## Rb2H2TeSe (space group Pm, #6)
r²SCAN+rVV10 results
net magnetization: 0.00 Bohr magnetons per atom

## Na2HfSe3 (space group Fddd, #70)
HSE06 results
calculated Eg^dir: 2.39 eV

## Sr2As (space group I4/mmm)
r²SCAN results
E_form: -1.05 eV per atom

## TiNiSi-type LaPtSn (space group Pnma), element: Sn
PBEsol, harmonic results
one-dimensional root mean square displacement of tin atoms at 298 K (PBEsol): 0.087 Å

## SrAs (space group P6_3/mmc, #194)
r²SCAN+rVV10 results
E_form: -1.28 eV per atom

## clinocervantite (SbO2)
r²SCAN results
conduction-band density of states effective mass: 1.62 m_0
m*e along the lightest axis: 0.49 m_0
largest principal value of the conduction-band effective mass tensor: 4.09 m_0
vertical energy gap from the conduction band edge to the next band up: 1.33 eV
density of states effective mass of holes mdh: 3.72 m_0
hole effective mass in the lightest direction: 0.82 m_0

## Tl2MgCl2 (space group R-3m, #166)
r²SCAN results
lowest plasma energy ħω_p over all polarisations: 0.20 eV
flat-surface absorptance averaged over the solar spectrum: 39 %
LSPR quality factor −ε′/ε″ (λ = 633 nm): 0.90
optical reflectance for 633 nm light: 60 %
reflectance difference between polarizations at 633 nm: 54 points
second-highest principal plasma energy divided by the highest: 1

## SrCu2O2 (space group I41/amd), compare: mixture
RPBE against the same mixture results
RPBE energy relative to the mixture of competing phases: -12 meV/atom

## YThB2N2 (space group Amm2, #38)
PBEsol results
lowest principal resistivity ρ_min at 300 K (phonon scattering only): 5.79 micro-ohm cm
ratio of the largest to the smallest principal resistivity: 13.09
Ziman resistivity ρe-ph at T = 77 K: 0.55 micro-ohm cm
temperature coefficient of the phonon-limited resistivity at 300 K: 0.51 % per K
electron mean free time in the Drude model at 300 K: 21.5 fs
Drude plasma frequency ωp from PBEsol: 4.92 eV

## Pt2ZnGa2Si (space group P-4m2, #115)
PBEsol results
net magnetization: 0.00 Bohr magnetons per atom

## AcCuSb2 (space group I4/mmm, #139)
r²SCAN+rVV10 results
net magnetization: 0.00 Bohr magnetons per atom

## K4HCl2 (space group R-3m)
r²SCAN, from the optical spectrum results
plasma frequency of the Drude term: 1.87 eV